When the gas-phase dissociative ionization e⁻ + SnF4(PMe3) → SnF4⁺ + PMe3 + 2 e⁻ is calculated with B2GP-PLYP-D3(BJ)//ωB97X-D3(BJ) (remark: not checked against measurements), the thermochemical onset at 0 K is 15.74 eV.

We ran B2GP-PLYP-D3(BJ)//ωB97X-D3(BJ) on ion-pair production in the gas phase (e + CF₃I → CF₂I⁺ + F⁻ + e) (remark: not checked against measurements) and found that its thermochemical onset at 0 K is 9.74 eV.

When gas-phase OH⁺ formation via e⁻ + Zn(OH)₂ → Zn(OH) + OH⁺ + 2e⁻ is calculated with B2GP-PLYP-D3(BJ)//ωB97X-D3(BJ) (remark: not checked against measurements), the thermochemical onset at 0 K is 17.11 eV.

We ran PBE0-D3(BJ)//ωB97X-D3(BJ) on the appearance of F⁺ from gaseous SnF₂I under electron impact (co-products: SnFI + 2 e⁻) (remark: not checked against measurements) and found that its thermochemical onset at 0 K is 20.36 eV.

We ran r2SCAN-D4//ωB97X-D3(BJ) on the appearance of O⁺ from gaseous RhOBr₂ under electron impact (co-products: RhBr₂ + 2 e⁻) (remark: not checked against measurements) and found that its thermochemical onset at 0 K is 17.82 eV.

When the gas-phase dissociative ionization e⁻ + YCl3(CO) → YCl3⁺ + CO + 2 e⁻ is calculated with B2GP-PLYP-D3(BJ)//ωB97X-D3(BJ) (remark: not checked against measurements), the thermochemical onset at 0 K is 11.27 eV.

When the gas-phase dissociative electron attachment e⁻ + InMe2(OSiH3) → InMe2⁻ + SiH3O is calculated with CCSD(T)//ωB97X-D3(BJ) (remark: not checked against measurements), the thermochemical onset at 0 K is 3.10 eV.

When the gas-phase ion-pair formation e⁻ + Mo(Me-amd) → Mo⁺ + Me-amd⁻ + e⁻ (Me-amd: N,N'-dimethylacetamidinato) is calculated with ωB97M-V//ωB97X-D3(BJ) (remark: not checked against measurements), the thermochemical onset at 0 K is 7.92 eV.